* non-polar orthorhombic (Pbcn) HfO2 with Si on 12.5% of the cation sites, with the dopants filling adjacent cation planes in turn, normal to the polar phase's a axis, Hf$_{28}$Si$_4$O$_{64}$ supercell, cell shape and volume relaxed to zero stress: r²SCAN+rVV10 effective coordination number of Si 5.2, mean bond length of Si 1.782 Å, effective coordination number of Hf 5.8, mean bond length of Hf 2.077 Å, effective coordination number of O 2.7, mean bond length of O 2.014 Å
* gas-phase electron-impact dissociative ionization e + PCl$_4$ → PCl$_3$⁺ + Cl + 2e: PBE0-D3(BJ)//ωB97X-D3(BJ) (remark: not checked against measurements) thermochemical threshold energy at 0 K 10.73 eV
* Si–Si scission by aqueous N(CH$_3$)$_4$⁺/OH⁻ in SiH$_2$(SiH$_3$)-SiH$_3$ (Si cluster model), 3 more waters included explicitly, 1 mol dm⁻³ etchant with its components already associated, proceeds associatively: PBE0-D3(BJ)/SMD//B3LYP-D4 (remark: this method missed its lab check) Gibbs energy barrier at 25 °C (largest rise from the reactants or any minimum reached first) 59.7 kJ/mol, log10 of the Eyring rate per bond in s⁻¹ (25 °C, 1 mol/L of preassociated etchant) 2.3
* amorphous InGaZnO4 (cooled at 270 K/ps), Ga atom (neighbours O at 1.84, 1.90 and 1.92 Å; H at 1.61 Å; nearest metal Zn at 3.08 Å; 1.62 Å from the defect) at an O vacancy holding two H (charge 0; as two H on metals; the missing O was bonded to 2 Ga and 1 Zn; nearest metals Zn at 1.8 Å, Ga at 2.0 Å, Ga at 2.2 Å, In at 3.6 Å and Zn at 3.7 Å): HSE06 on r²SCAN geometries (remark: such values missed their lab check; a learned potential made the glass; includes a lasting rearrangement of the glass) quadrupole coupling C_Q of ⁷¹Ga 35.1 MHz, field-gradient asymmetry η 0.08
* bare C54-TiSi2(001), bis(cyclopentadienyl)dimethylhafnium adsorbed, 1.57 nm² cell: RPBE//r²SCAN+rVV10 (remark: not checked against measurements; a lower, reacted state exists; the slab has a lower form) molecular adsorption energy (negative if bound) 0.06 eV
* (101) surface of α-cristobalite SiO$_2$ with a single-silanol density of 4.9 nm⁻², ordered monolayer of the silanetriol C6H8O3Si (O-H* + R-Si(OH)3 → O-Si(OH)2R* + H2O, R = phenyl), Γ = 4.9 molecules nm⁻², 2/cell: r²SCAN+rVV10 on rev-vdW-DF2 geometries (remark: this kind of calculation missed its lab check; such changes were mostly too negative; the silanes aren't cross-linked; includes a rearrangement of the surface) change in work function on coating (the step in the vacuum level, with no band bending) -0.55 eV
* interstitial H in amorphous Ga-Zn oxide (Ga:Zn = 2:1), 168-atom sample no. 5: r²SCAN + transition-state theory (remark: a learned potential made the glass; the activation energy is too high, to judge by measurements) activation energy of the defect's diffusivity (charge +1, 100 to 400 °C) 1.14 eV, log10 of the diffusivity's Arrhenius prefactor in cm²/s (charge +1, 100 to 400 °C) -2.1
* m-ZrO$_2$ ($\bar{1}$11) slab in vacuum (P21/c, 6 cation layers), 2 Zr of the outermost cation layer replaced by La, with 1 O vacancy, per 44 Å² cell, no adsorbates: LDA on r²SCAN+rVV10 geometries (remark: not checked against measurements) solution energy (taking up hexagonal La2O3 and giving off monoclinic ZrO2) -0.610 eV per La, change on doping in the vacuum-level step (face near the dopants minus far face) -1.46 eV
* the gas-phase reaction ZrCl4 + H2O → ZrCl3(OH) + HCl: transition-state theory on PBE0-D3(BJ) (remark: not checked against measurements; the saddle lies below the separated products; the barrier from the reactants' complex may be much higher) log10 of the rate per molecule in s⁻¹ under 100 Pa of the co-reactant (200 °C) 1.8, log10 of the rate per molecule in s⁻¹ under 100 Pa of the co-reactant (300 °C) 2.1, log10 of the rate per molecule in s⁻¹ under 100 Pa of the co-reactant (400 °C) 2.3
* clean Ru(0001), reaction [C6H15O3Si]* + Ru(tmm)(CO)3 → [C6H15O3Si]Ru(tmm)(CO)2* + CO (Ru(tmm)(CO)3 = tricarbonyl(trimethylenemethane)ruthenium) at a full inhibitor layer of trimethoxy(propyl)silane (bound by Si(nPr)(OMe)3 → SiC6H15O3* + ½ H2; 1.9 per nm²), 1.57 nm² periodic slab model: r²SCAN+rVV10 (remark: not checked against measurements; the separated products may be too high) reaction energy (from the separated reactants to the separated products) 1.16 eV
* attack of HF(aq) that breaks the Si–N bond of Si(NHSiH$_3$)$_2$F-NHSiH$_3$ (a cluster representing silicon nitride), associative attack at 1 molar etchant, with 3 more water molecules included explicitly: LC-ωPBE-D3(BJ)/SMD//B3LYP-D4 (remark: this method missed its lab check; the change with temperature is unreliable; ωB97M-V's Si-N barriers are far below those from measured etch rates) log10 of the Eyring rate per bond in s⁻¹ (80 °C, 1 mol/L of etchant) 3.6
* Ti(CH$_3$CH(CH$_2$)CH$_3$)(CH$_3$)Cl$_2$(ad) → Ti(CH$_3$)Cl$_2$(ad) + CH$_3$CH(CH$_2$)CH$_3$(ad) (γ-TiAl(110) slab, Al termination): optB88-vdW//rev-vdW-DF2 (remark: the same calculation in rev-vdW-DF2 missed its lab check; the saddle has no imaginary mode on a rigid slab) activation barrier from the adsorbed reactant 0.64 eV